compound  system  theory  Hirshfeld charge on the Y atom [e]  Hirshfeld charge on the sulfanyl ligand [e]
gaseous Y(SH)  name: (sulfanyl)yttrium  ωB97X-D3(BJ)  0.26  -0.26